First-principles data

With r²SCAN ΔSCF on r²SCAN+rVV10 geometries, we obtain for a Hf atom (in Cl3Hf; bonded to 3 Cl, and to 3 O of the surface) of the adsorbed product of the step O-H* + HfCl4 → O-HfCl3* + HCl on hydroxylated monoclinic ZrO2(-111) surface (4.5 bridging OH/nm²) (0.75 nm⁻² coverage) (remark: its lab check passed, but had no case like this; its calibration, in a metal, may not carry over; the product may have lower forms; less sure for a transition metal in a compound) a Hf 4f7/2 core-electron binding energy (CEBE) from the adsorbate-free substrate's vacuum level on a scale anchored to one measured line of 21.37 eV.
With r²SCAN+rVV10, we obtain for Pca2₁ HfO2 ((111) film, biaxial strain ε = +1%, uniform switching, tetragonal pathway) a transition-state cell volume normalized per cation site of 33.34 Å3 and a calculated bandgap energy (at the transition state) of 5.25 eV.
Calculations on Y5Si3H (space group P6_3/mcm) (r2SCAN-relaxed structure) with r²SCAN + SOC + Boltzmann transport with a constant mean free path (remark: not checked against measurements; a lower, magnetic state may exist) yield a three-axis average of the transverse orbital MR at a field-mean free path product of 100 T nm of 3.4 %, a three-axis average of the transverse orbital MR at a field-mean free path product of 1000 T nm of 72 %, a longitudinal orbital MR (three-axis average, field × mean free path = 100 T nm) of 0.63 % and a longitudinal orbital MR (three-axis average, field × mean free path = 1000 T nm) of 13 %.
With B3LYP-D4/C-PCM, we obtain for the transition state in the aqueous cleavage of the Sn-O bond of Sn(OH)3-OSn(OH)3 (a cluster model of SnO2) by OH⁻ (1 further explicit water, etchant at 1 mol/L, hydrolysis; at this point: Sn-O breaks) an internuclear distance of the scissile Sn–O bond to the leaving group of 3.243 angstrom and an imag. freq. (abs. value) of 62 cm⁻¹.
With rev-vdW-DF2, we obtain for AlH2 on Ru(0001) a closest Al(ads)–Ru(surf) contact of 2.51 angstrom, a closest H(ads)–Ru(surf) contact of 1.68 angstrom and a maximum Al-H bond length within the adsorbate of 1.93 angstrom.
Calculations on a short-circuited V(110)/wurtzite AlN(0001)/V(110) capacitor (film: 8 cation layers, single domain, electrodes: BCC V strained to film, interfaces: abrupt) with spin-polarized r²SCAN+rVV10 on geometries relaxed without spin (remark: the same calculation in r2SCAN+rVV10 missed its lab check; includes any change in the interface's bonding) yield an n-type SBH difference between polarization states (away from minus toward the electrode) of -1.12 eV.
With r²SCAN-D4//ωB97X-D3(BJ), we obtain for the gas-phase protolysis Ni(acac)2 + N2H4 → Ni(NH2NH)(acac) + Hacac (Hacac: acetylacetone (enol), acac: acetylacetonate) (remark: the same calculation in ωB97M-V missed its lab check on activation energies; a ground state's spin is unsure; spin-contaminated) a relative enthalpy ΔH of the singlet TS in step 1 of 2 at 298 K (separated reactants as zero) of 47.8 kJ/mol.
With scalar-relativistic MP2, we obtain for a single gas-phase pair of neutral He and Sr atoms (lowest electronic state found, relative to the separated-atom limit) (remark: not checked against measurements) a two-body interaction energy at 0.7 Å separation of 78.72 eV, a two-body interaction energy at 0.8 Å separation of 52.15 eV, a two-body interaction energy at 0.9 Å separation of 35.98 eV, a two-body interaction energy at 1 Å separation of 25.37 eV, a two-body interaction energy at 1.1 Å separation of 18.03 eV and a two-body interaction energy at 1.2 Å separation of 12.80 eV.
With BEEF-vdW on rev-vdW-DF2 geometries, we obtain for an ordered monolayer of the phosphonic acid C12H27O3P (R-PO(OH)2 → RPO3* + H2, R = dodecyl) on bare Mo(110) surface (areal density 4.77 nm⁻², 1-molecule supercell) (remark: this kind of calculation missed its lab check; such changes were mostly too negative) a ΔΦ of -1.11 eV.
Calculations on Ni3Sn (space group Pmmn) (with the a axis shorter than b) with RPBE + Boltzmann transport (remark: the same calculation in r2SCAN missed its lab check) yield a ρ_a(673 K), phonon-limited of 18.8 μΩ·cm, an electrical resistivity due to phonon scattering at 673 K, current along b of 26.3 μΩ·cm, a ρ_c(673 K), phonon-limited of 20.9 μΩ·cm and a direction-averaged phonon-limited resistivity at 673 K of 21.6 μΩ·cm.
With transition-state theory on rev-vdW-DF2//r²SCAN+rVV10, we obtain for tetrakis(dimethylamido)titanium adsorbed on a full inhibitor layer of bis(dimethylamino)dimethylsilane (bound by SiMe2(NMe2)2 + H* → SiC4H12N* + C2H7N; 2.1 per nm²), less one molecule per cell, on amorphous SiO2 with 4.1 OH per nm² (1.45 nm² cell, gas at 10 Pa) (remark: not checked against measurements; one patch of a glass that a learned potential made; the reference layer relaxed to a lower form; the slab has a lower form; with estimated vibrations) a base-10 logarithm of the equilibrium fractional coverage of the intact adsorbate at 250 °C, without reactions of -9.5.
With HSE06-D3(BJ)//r²SCAN+rVV10, we obtain for the reaction SiH3* → SiH2* + H* (decomposition of an adsorbed fragment; the group's H moves to a surface Si atom that is two bonds from its site) at two neighbouring top atoms (Si-SiH3 and bare Si) on otherwise H-covered 4H-SiC(0001) (0.98 nm² cell) (remark: not checked against measurements) an energy of the products relative to the reactants of -0.18 eV.